Simulation summary

Within PET-MAD-S 1.6 (machine-learned potential), the Ti2TaWN2 (110) surface [P4mm, #99] (6.5 Å film) is found to have a surface energy of 1.9 J/m^2.